Task: estimate the r²SCAN result for hexagonal CrV3C2N2 (P-6m2).
Answer: density 6.014 g/cm³, mean distance to the nearest neighbour 2.065 Å, lattice constant a 2.802 Å, lattice constant c 10.43 Å and mean distance from the V site to its 6 nearest neighbours 2.087 Å

Task: estimate the MACE-MPA-0 (machine-learned potential) result for orthorhombic Cd2PtSn (Cmc2_1).
Answer: energy of formation -0.28 eV/atom